Computed values

Formula & Space group & Case & Theory & Remark & Classical energy barrier to three-dimensional migration (no ZPE) [eV] & ZPE-corrected migration barrier for 3D diffusion [eV] \\
\hline
ZrSi$_2$ (zirconium disilicide) & #63 & diffusion of interstitial boron, resting state: B_Si + kicked-out Si & DFT (r2SCAN) & not checked against measurements; an unconverged hop may be higher & 1.24 & 1.25 \\